DFT results

orthorhombic LaBa3As2(100) surface in Immm, 9.3 Å thick / r2SCAN meta-GGA / calculated band gap: 0.00 eV